First-principles data

| Formula | Symmetry | Theory | Result |
|---|---|---|---|
| cubic V6IrGa | #200 | r2SCAN | phonon-limited resistivity at room temperature along the most conductive direction (r2SCAN) 78.32 μΩ cm; ratio of the largest to the smallest principal resistivity calculated with r2SCAN 1; Ziman resistivity ρe-ph at T = 77 K (r²SCAN) 7.59 μΩ cm; phonon-limited temperature coefficient of resistivity α (r2SCAN, 300 K) 0.391 % per K; τ_Drude (300 K, r2SCAN) 6.9 fs; ħω_p (r²SCAN) 3.00 eV |
| orthorhombic HfReBeB | #38 | r2SCAN | phonon-limited resistivity at room temperature along the most conductive direction (r2SCAN) 22.11 μΩ cm; ratio of the largest to the smallest principal resistivity calculated with r2SCAN 2.39; Ziman resistivity ρe-ph at T = 77 K (r²SCAN) 3.44 μΩ cm; relative temperature coefficient of the electron-phonon resistivity, d(ln ρ)/dT, at room temperature 0.42 % per K; τ_Drude (300 K, r2SCAN) 38.6 fs; ħω_p (r²SCAN) 2.12 eV |
| rhombohedral Ti5ON4 | #166 | r2SCAN | phonon-limited resistivity at room temperature along the most conductive direction (r2SCAN) 44.98 μΩ cm; ratio of the largest to the smallest principal resistivity calculated with r2SCAN 1.48; Ziman resistivity ρe-ph at T = 77 K (r²SCAN) 6.79 μΩ cm; phonon-limited temperature coefficient of resistivity α (r2SCAN, 300 K) 0.388 % per K; τ_Drude (300 K, r2SCAN) 2.6 fs; ħω_p (r²SCAN) 6.15 eV |
| L12 ScAl3 | - | r2SCAN | phonon-limited resistivity at room temperature along the most conductive direction (r2SCAN) 6.29 μΩ cm; ratio of the largest to the smallest principal resistivity calculated with r2SCAN 1; Ziman resistivity ρe-ph at T = 77 K (r²SCAN) 0.45 μΩ cm; phonon-limited temperature coefficient of resistivity α (r2SCAN, 300 K) 0.412 % per K; τ_Drude (300 K, r2SCAN) 22.1 fs; ħω_p (r²SCAN) 5.93 eV |
| tetragonal Li2PdH2 | #139 | r2SCAN | phonon-limited resistivity at room temperature along the most conductive direction (r2SCAN) 7.41 μΩ cm; ratio of the largest to the smallest principal resistivity calculated with r2SCAN 18.27; Ziman resistivity ρe-ph at T = 77 K (r²SCAN) 0.79 μΩ cm; phonon-limited temperature coefficient of resistivity α (r2SCAN, 300 K) 0.56 % per K; Drude relaxation time at room temperature 42.8 fs; ħω_p (r²SCAN) 3.25 eV |
| tetragonal RbCo2As2 | #139 | r2SCAN | phonon-limited resistivity at room temperature along the most conductive direction (r2SCAN) 16.49 μΩ cm; ratio of the largest to the smallest principal resistivity calculated with r2SCAN 8.07; Ziman resistivity ρe-ph at T = 77 K (r²SCAN) 3.55 μΩ cm; phonon-limited temperature coefficient of resistivity α (r2SCAN, 300 K) 0.366 % per K; τ_Drude (300 K, r2SCAN) 22.0 fs; ħω_p (r²SCAN) 3.09 eV |
| antiperovskite La3InN | #221 | r2SCAN | phonon-limited resistivity at room temperature along the most conductive direction (r2SCAN) 40.15 μΩ cm; ratio of the largest to the smallest principal resistivity calculated with r2SCAN 1; Ziman resistivity ρe-ph at T = 77 K (r²SCAN) 6.85 μΩ cm; phonon-limited temperature coefficient of resistivity α (r2SCAN, 300 K) 0.37 % per K; Drude relaxation time at room temperature 12.8 fs; ħω_p (r²SCAN) 3.08 eV |
| tetragonal CaAl4 | #139 | r2SCAN | phonon-limited resistivity at room temperature along the most conductive direction (r2SCAN) 18.46 μΩ cm; ratio of the largest to the smallest principal resistivity calculated with r2SCAN 2.6; Ziman resistivity ρe-ph at T = 77 K (r²SCAN) 3.90 μΩ cm; relative temperature coefficient of the electron-phonon resistivity, d(ln ρ)/dT, at room temperature 0.36 % per K; τ_Drude (300 K, r2SCAN) 9.7 fs; ħω_p (r²SCAN) 4.66 eV |
| tetragonal LaMgSiB3 | #123 | r2SCAN | phonon-limited resistivity at room temperature along the most conductive direction (r2SCAN) 12.56 μΩ cm; ratio of the largest to the smallest principal resistivity calculated with r2SCAN 1.3; Ziman resistivity ρe-ph at T = 77 K (r²SCAN) 1.59 μΩ cm; relative temperature coefficient of the electron-phonon resistivity, d(ln ρ)/dT, at room temperature 0.435 % per K; τ_Drude (300 K, r2SCAN) 26.8 fs; ħω_p (r²SCAN) 3.67 eV |
| cubic Ta2TcMn | #225 | r2SCAN | phonon-limited resistivity at room temperature along the most conductive direction (r2SCAN) 5.20 μΩ cm; ratio of the largest to the smallest principal resistivity calculated with r2SCAN 1; Ziman resistivity ρe-ph at T = 77 K (r²SCAN) 0.60 μΩ cm; phonon-limited temperature coefficient of resistivity α (r2SCAN, 300 K) 0.384 % per K; Drude relaxation time at room temperature 42.0 fs; ħω_p (r²SCAN) 4.73 eV |
| tetragonal PaGeAs | #129 | r2SCAN | phonon-limited resistivity at room temperature along the most conductive direction (r2SCAN) 36.60 μΩ cm; ratio of the largest to the smallest principal resistivity calculated with r2SCAN 1.34; Ziman resistivity ρe-ph at T = 77 K (r²SCAN) 8.73 μΩ cm; phonon-limited temperature coefficient of resistivity α (r2SCAN, 300 K) 0.34 % per K; τ_Drude (300 K, r2SCAN) 8.9 fs; ħω_p (r²SCAN) 3.71 eV |
| CsRb2 | P63/mmc | r2SCAN | phonon-limited resistivity at room temperature along the most conductive direction (r2SCAN) 7.49 μΩ cm; ratio of the largest to the smallest principal resistivity calculated with r2SCAN 1.32; Ziman resistivity ρe-ph at T = 77 K (r²SCAN) 2.04 μΩ cm; phonon-limited temperature coefficient of resistivity α (r2SCAN, 300 K) 0.33 % per K; τ_Drude (300 K, r2SCAN) 51.5 fs; ħω_p (r²SCAN) 3.42 eV |
| rhombohedral ScTiCN | #160 | r2SCAN | phonon-limited resistivity at room temperature along the most conductive direction (r2SCAN) 40.10 μΩ cm; ratio of the largest to the smallest principal resistivity calculated with r2SCAN 1.1; Ziman resistivity ρe-ph at T = 77 K (r²SCAN) 3.04 μΩ cm; relative temperature coefficient of the electron-phonon resistivity, d(ln ρ)/dT, at room temperature 0.46 % per K; τ_Drude (300 K, r2SCAN) 16.7 fs; ħω_p (r²SCAN) 2.62 eV |
| hexagonal NiGa | #191 | r2SCAN | phonon-limited resistivity at room temperature along the most conductive direction (r2SCAN) 2.88 μΩ cm; ratio of the largest to the smallest principal resistivity calculated with r2SCAN 8.87; Ziman resistivity ρe-ph at T = 77 K (r²SCAN) 0.99 μΩ cm; phonon-limited temperature coefficient of resistivity α (r2SCAN, 300 K) 0.37 % per K; τ_Drude (300 K, r2SCAN) 22.1 fs; ħω_p (r²SCAN) 5.61 eV |
| tetragonal NaSn | #123 | r2SCAN | phonon-limited resistivity at room temperature along the most conductive direction (r2SCAN) 15.26 μΩ cm; ratio of the largest to the smallest principal resistivity calculated with r2SCAN 2.34; Ziman resistivity ρe-ph at T = 77 K (r²SCAN) 4.32 μΩ cm; phonon-limited temperature coefficient of resistivity α (r2SCAN, 300 K) 0.339 % per K; τ_Drude (300 K, r2SCAN) 4.3 fs; ħω_p (r²SCAN) 7.76 eV |
| cubic HfTiOs2 | #225 | r2SCAN | phonon-limited resistivity at room temperature along the most conductive direction (r2SCAN) 5.66 μΩ cm; ratio of the largest to the smallest principal resistivity calculated with r2SCAN 1; Ziman resistivity ρe-ph at T = 77 K (r²SCAN) 0.73 μΩ cm; phonon-limited temperature coefficient of resistivity α (r2SCAN, 300 K) 0.38 % per K; τ_Drude (300 K, r2SCAN) 84.4 fs; ħω_p (r²SCAN) 3.20 eV |
| WC-type MoP | - | r2SCAN | phonon-limited resistivity at room temperature along the most conductive direction (r2SCAN) 9.09 μΩ cm; ratio of the largest to the smallest principal resistivity calculated with r2SCAN 1.38; Ziman resistivity ρe-ph at T = 77 K (r²SCAN) 0.96 μΩ cm; phonon-limited temperature coefficient of resistivity α (r2SCAN, 300 K) 0.41 % per K; τ_Drude (300 K, r2SCAN) 14.5 fs; ħω_p (r²SCAN) 5.51 eV |
| tetragonal Li2Ni4AlSi | #123 | r2SCAN | phonon-limited resistivity at room temperature along the most conductive direction (r2SCAN) 5.49 μΩ cm; ratio of the largest to the smallest principal resistivity calculated with r2SCAN 1.63; Ziman resistivity ρe-ph at T = 77 K (r²SCAN) 0.94 μΩ cm; phonon-limited temperature coefficient of resistivity α (r2SCAN, 300 K) 0.388 % per K; τ_Drude (300 K, r2SCAN) 18.9 fs; ħω_p (r²SCAN) 5.91 eV |
| tetragonal Ba2AgS2I2 | #139 | r2SCAN | phonon-limited resistivity at room temperature along the most conductive direction (r2SCAN) 31.48 μΩ cm |
| orthorhombic HoCuAl2 | #63 | r2SCAN | phonon-limited resistivity at room temperature along the most conductive direction (r2SCAN) 24.51 μΩ cm; ratio of the largest to the smallest principal resistivity calculated with r2SCAN 1.82; Ziman resistivity ρe-ph at T = 77 K (r²SCAN) 5.00 μΩ cm; phonon-limited temperature coefficient of resistivity α (r2SCAN, 300 K) 0.366 % per K; τ_Drude (300 K, r2SCAN) 15.2 fs; ħω_p (r²SCAN) 3.20 eV |
| LaCoGe3 | I4mm | r2SCAN | phonon-limited resistivity at room temperature along the most conductive direction (r2SCAN) 23.75 μΩ cm; ratio of the largest to the smallest principal resistivity calculated with r2SCAN 1.17; Ziman resistivity ρe-ph at T = 77 K 3.99 μΩ cm; phonon-limited temperature coefficient of resistivity α (r2SCAN, 300 K) 0.364 % per K; τ_Drude (300 K, r2SCAN) 15.2 fs; ħω_p (r²SCAN) 3.49 eV |
| orthorhombic NbNiB | #63 | r2SCAN | phonon-limited resistivity at room temperature along the most conductive direction (r2SCAN) 19.44 μΩ cm; ratio of the largest to the smallest principal resistivity calculated with r2SCAN 3.42; Ziman resistivity ρe-ph at T = 77 K (r²SCAN) 3.54 μΩ cm; phonon-limited temperature coefficient of resistivity α (r2SCAN, 300 K) 0.389 % per K; τ_Drude (300 K, r2SCAN) 15.3 fs; ħω_p (r²SCAN) 3.41 eV |
| cubic Laves phase CaPt2 | - | r2SCAN | phonon-limited resistivity at room temperature along the most conductive direction (r2SCAN) 24.82 μΩ cm |
| tetragonal Zr2ZnGa5 | #139 | r2SCAN | phonon-limited resistivity at room temperature along the most conductive direction (r2SCAN) 13.46 μΩ cm; ratio of the largest to the smallest principal resistivity calculated with r2SCAN 1.01; Ziman resistivity ρe-ph at T = 77 K (r²SCAN) 2.17 μΩ cm; phonon-limited temperature coefficient of resistivity α (r2SCAN, 300 K) 0.359 % per K; τ_Drude (300 K, r2SCAN) 10.1 fs; ħω_p (r²SCAN) 5.99 eV |